Simulation summary

We ran r²SCAN on CaAl3Si (I4mm) and found that its avg. Bader vol. (Ca) is 14.7 Å³, its avg. Bader vol. (Al) is 17.0 Å³ and its avg. Bader vol. (Si) is 34.4 Å³.
When La4RuPd2 (C2/m) is calculated with r²SCAN, the avg. Bader vol. (La) is 26.8 Å³, the avg. Bader vol. (Ru) is 29.3 Å³ and the avg. Bader vol. (Pd) is 30.6 Å³.